Calculated properties

Hf$_2$V$_2$C$_3$(001) slab (space group C2/m), film 10.0 angstroms in thickness / DFT (PBEsol) / work function 3.87 eV
Mg$_3$CdSc$_6$Ag$_2$ (space group I4mm) / DFT (r2SCAN) / formation energy -0.18 eV/atom
PbTe$_3$(100) slab (space group P4/nmm), film 13.4 angstroms in thickness / optPBE-vdW / density of states within about 0.2 eV of the Fermi level 0.201 states/eV per atom
AcHO$_2$(100) slab (space group P2$_1$/m), film 13.0 angstroms in thickness / hybrid DFT (HSE06) / calculated band gap 4.23 eV